Simulation summary

amorphous In₂O₃, O atom (neighbours In at 2.09 Å (which has 5 O), In at 2.12 Å (6 O), In at 2.17 Å (6 O), In at 2.30 Å (5 O); 2.61 Å from the defect) at interstitial H (charge -1; as H on metal; nearest metals In at 1.9 Å, In at 2.0 Å, In at 2.9 Å, In at 3.1 Å and In at 3.1 Å) | DFT-r2SCAN (remark: not checked against measurements; a learned potential made the glass; usually not the lowest form at this charge; without the cell's charged background, about 0.2 eV higher per unit of positive charge; with the core hole its sign may differ) | initial-state O 1s binding-energy shift (relative to its element's mean in the defect-free film): 0.08 eV | initial-state O 1s binding-energy shift (relative to the same atom without the defect): -0.36 eV
the gas-phase ion-pair formation e⁻ + Au(OH) → Au⁺ + OH⁻ + e⁻ | r²SCAN-D4//ωB97X-D3(BJ) (remark: not checked against measurements) | thermochemical threshold energy at 0 K: 10.47 eV
p(2×2) asymmetric-dimer structure of clean Si(100), reaction Ge2H6 → GeH2(GeH3)* + H*, 1.18 nm² cell | optB88-vdW//r²SCAN+rVV10 (remark: not checked against measurements) | reaction energy (from the separated reactants to the adsorbed products): -2.36 eV
AlN:Mg,Ta (25 and 12.5 cat%, respectively), layered hexagonal structure with the layers fixed flat, clamped to the wurtzite phase's (0001) plane at 0% biaxial strain, one quasi-random Al30Mg12Ta6N48 cell | DFT (LDA) (remark: not checked against measurements) | energy relative to the wurtzite film: 189.8 meV per formula unit